Within PET-OMAD-S (machine-learned potential), TiTa₂W₄ (C2/m) is found to have a Voigt–Reuss–Hill shear modulus of 71.81 GPa, a Hill-averaged Young's modulus of 194.2 GPa, a Poisson's ratio (Hill) of 0.352, a longitudinal sound velocity vl (polycrystalline) of 4.333 km s⁻¹, a vt (polycrystal) of 2.072 km s⁻¹ and a θD from elastic constants of 273.9 K.
Na₂AlH₅ (P4/mmm) (+3.6% (110) biaxial strain) was studied in hybrid DFT (HSE06), where its theoretical band gap equals 2.81 eV.
Within HISS, Sc3Ni2Cu (P-3m1) (-0.8% biaxial strain in the (0001) plane) is found to have a mean atomic volume of 16.1 Å^3/atom.
Zn₃CuO₄ (P4̄3m) was studied in SevenNet-0 (machine-learned potential), where its mean atomic volume equals 12.3 Å^3/atom.
Mn₂IrO₄ (Imma) (Imma-type order, 62% pairs of dissimilar atoms) was studied in hybrid DFT (HSE06) (remark: not the ground state; doubtful: it includes the strain energy of another functional's geometry), where its E_f equals -1.10 eV atom⁻¹.
Within RPA@PBEsol, NbCo₂Si (Fm3̄m) (remark: doubtful: it includes the strain energy of another functional's geometry) is found to have an E_f of -0.28 eV atom⁻¹.
BaCu2S2 (I4/mmm) (-0.75% uniaxial strain along [110]) was studied in DFT (r2SCAN) (remark: doubtful: the differences between the cells may be largely numerical noise or rounding; without LO-TO splitting), where its highest optical phonon frequency at Γ equals 297 cm^-1.
BaScTe₂F (P4/mmm) was studied in PET-MAD-S 1.6 (machine-learned potential), where its E_f equals -2.47 eV atom⁻¹.
Within DFT (PBEsol), InGaPSb (P3m1) is found to have a ρ of 5.228 g cm⁻³, a mean nearest-neighbor separation of 2.479 Å, a cell length a of 4.219 Å, a lattice constant c of 6.951 Å and an average distance from the P site to its 4 nearest neighbors of 2.520 Å.
Within DFT (PBEsol), ErPtO2 (R-3m) is found to have a ρ of 10.95 g cm⁻³, a mean nearest-neighbor separation of 2.033 Å, a cell length a of 3.388 Å, a lattice constant c of 18.04 Å and an average distance from the Pt site to its 2 nearest neighbors of 1.974 Å.
Within DFT (PBEsol), PbSi7C3Ge5 (R3m) is found to have a mean atomic volume of 17.9 Å^3/atom.
Within vdW-DF, carbon disulphide (P4₂/mnm) (+2.25% (001) biaxial strain) (remark: doubtful) is found to have an orientationally averaged effective hole mass (harmonic average) of 1.109 m0.
Within rVV10, C₂₂H₁₂S₂ (P2₁) (at 2 GPa) is found to have an electron band mass of 1.60 m0.
Within MACE-MPA-0 (machine-learned potential), ScCu₃AlO₆ (R3m) is found to have a Voigt–Reuss–Hill shear modulus of 26.65 GPa, a Hill-averaged Young's modulus of 75.70 GPa, a c11 of 200.2 GPa, a c12 of 137.9 GPa, a c13 of 135.1 GPa and a c33 of 209.1 GPa.
Within hybrid DFT (HSE06), AgGe₂Te₃ (C2/m) (ordered C2/m structure) is found to have a theoretical band gap of 0.00 eV.
Within DFT (PBEsol), SrGdF5 (P4/mmm) is found to have a net magnetic moment μ of 1.00 Bohr magnetons per atom.
Within PBE0, Al₂SbAs (R3̄m) is found to have a mean atomic volume of 26.7 Å^3/atom.
Within SevenNet-0 (machine-learned potential), PbSnZnTe₃ (I4mm) is found to have an E_f of -0.31 eV atom⁻¹.
MgHf₂Pt₄Zn (R3̄m) (-1.2% [0001] uniaxial strain) was studied in DFT (PBEsol), where its D(E) averaged from about 0.2 eV below to about 0.2 eV above EF equals 0.480 states/eV per atom, its strain energy Es equals 1.400 meV atom⁻¹ and its uniaxial normal stress (compression negative) equals -2.396 GPa.
NiAs-type magnesium telluride (+3% (0001) biaxial strain) was studied in hybrid DFT (HSE06), where its lattice strain Δd/d0 of the (0001) planes equals -1.678 %.
Within hybrid DFT (HSE06), NiC₂N₂SeS (Cm) (120° magnetic spiral) is found to have a net magnetic moment μ of 0.00 Bohr magnetons per atom.
A7 P (R-3m) (-0.5% uniaxial strain along [1-100]) was studied in r2SCAN+D3(BJ), where its mean strain normal to the load axis equals 0.127 %.
Within GW (G₀W₀@HSE06), Ga₂InPAs₂ (Imm2) is found to have a theoretical band gap of 1.63 eV.
Ti₃Pt₃Ge₂Si (Imm2) (-1.6% (001) biaxial strain) was studied in DFT (r2SCAN), where its mean atomic volume equals 17.1 Å^3/atom.
TlMnF3 (Pm-3m) (+1% uniaxial strain along [001]) was studied in AM05, where its maximum site-projected spin moment equals 4.515 μB. Experimentally, unstrained TlMnF3 (cubic perovskite, Pm-3m) has an ordered moment of 4.9 μB (for Mn, 4.2 K, neutron diffraction).
Sr₂Pt₃ZnSb₄ (P4̄m2) was studied in DFT (PBEsol), where its min. optical phonon freq. at Γ (imag. as negative) equals -55.44 cm^-1.
Hf2N2Se (P63/mmc) (+1.6% biaxial strain in the (0001) plane) was studied in mBJ, where its electron band mass equals 0.47 m0.
AuCuBr₆ (R3̄) (-3% (0001) biaxial strain) was studied in GAM, where its mean atomic volume equals 29.3 Å^3/atom.
Within r2SCAN+D3(BJ)-ATM, C16H16N2S4 (P-1) (at 4 GPa) is found to have an electron band mass of 1.61 m0.
Ti6NiAs2 (P-62m) was studied in DFT (PBEsol), where its E_f equals -0.74 eV atom⁻¹.
Sn₂Ge₃STe₄ (C2/m) was studied in DFT (r2SCAN) (remark: doubtful: the gap is so narrow that the bands may be inverted), where its electron band mass equals 0.08 m0.
Within HISS, MnB₂GeO₆ (R3̄) (ferromagnetic (101̄1) sheets with alternating magnetization) is found to have a maximum site-projected spin moment of 4.533 μB and a total energy relative to the ferromagnetically initialized calculation of -0.77 meV per Mn atom.